DFT results

PBEsol predicts that orthorhombic hafnium iridium germanide (HfIrGe) (Pnma) has a bulk modulus B of 213 GPa. r²SCAN predicts that a (10-10)-oriented surface of hexagonal yttrium indium nitride (Y$_{2}$InN) (P6$_{3}$/mmc) has a work function φ of 3.13 eV. r²SCAN predicts that thortveitite-type In$_{2}$O$_{7}$Si$_{2}$ has a ΔE$_{f}$ of -2.51 eV atom⁻¹. r2SCAN+U predicts that a neutral vanadium vacancy ($\mathrm{Vac_{V}}$) in monoclinic barium vanadium oxide (BaV$_{4}$O$_{9}$) (P2/c) (V-rich) has a formation energy of 4.64 eV. r²SCAN predicts that monoclinic Ba$_{8}$GeO$_{72}$Te$_{7}$W$_{16}$ (Cm) has a mean atomic volume of 14.8 Å^3/atom. r2SCAN, harmonic gives tetragonal scandium zirconium nitride (ScZr$_{4}$N$_{5}$) (I4/m) a r2SCAN wavenumber of the lowest Γ-point optical phonon (negative when imaginary) of 175 cm-1, a highest Γ-point phonon frequency without LO-TO splitting (r2SCAN) of 508 cm-1, a DFT (r2SCAN) frequency of the lowest-lying period-doubling lattice mode (imaginary taken as negative) of 131 cm-1, a largest imaginary phonon frequency (r2SCAN, given as negative, 0 if none) of 0 cm-1, a highest phonon frequency calculated with r2SCAN of 523 cm-1 and an average phonon frequency (r2SCAN) of 341 cm-1. r²SCAN gives a (111)-oriented surface of tetragonal La$_{5}$CuAg$_{4}$ intermetallic (P4/mmm) a γ$_{surf}$ of 0.88 J m⁻². r²SCAN gives a dilute Ge impurity in A15 Mo$_{3}$Si a solution energy of Ge on the Si site of -0.62 eV, a ΔH$_{sol}$(Ge on Si site) at saturation of 0.01 eV, a ΔV per Ge-for-Si substitution of 1.8 Å³ and a binding energy E$_{bind}$ of the Ge–vacancy pair (Ge on the Si sublattice) of 0.16 eV. r²SCAN predicts that orthorhombic scandium hafnium titanium nitride (Sc$_{7}$Hf$_{16}$TiN$_{16}$) (Fmmm) has a ΔE$_{f}$ of -1.58 eV atom⁻¹. OFR2 gives Zr3C2 (R-3m) a mean atomic volume of 15.6 Å^3/atom. r²SCAN predicts that a (10-10)-oriented surface of trigonal cesium palladium carbide (Cs$_{2}$PdC$_{2}$) (P-3m1) has a γ$_{surf}$ of 0.21 J m⁻². r2SCAN+rVV10 predicts that a (010)-oriented surface of orthorhombic AsS$_{6}$Sb$_{3}$ (Pmc2$_{1}$) has a γ$_{surf}$ of 0.34 J m⁻².